rutile GeO2 [P42/mnm], Cu on Ge's site, charge 0, spin 3/2, about Cs symmetry, nucleus: Cu with 6 O at 1.90 to 1.98 Å, part of the defect and with the most spin
functional: DD-PBE0 on HSE06 geometries
remark: transition-metal guests' couplings missed their lab check; the orbital term is left out, and may be large
anisotropic part (A∥ − A_iso)/2 of the ⁶³Cu hyperfine interaction: -10.2 MHz

wurtzite ZnO [#186], Na substitutional on Zn next to a Cu substitutional on Zn, charge -1, spin 1/2, about Cs symmetry, nucleus: Cu with 4 O at 1.86 to 2.00 Å, part of the defect and with the most spin
functional: DD-PBE0 on HSE06 geometries
remark: transition-metal guests' couplings missed their lab check; the orbital term is left out, and may be large
anisotropic part (A∥ − A_iso)/2 of the ⁶³Cu hyperfine interaction: 247 MHz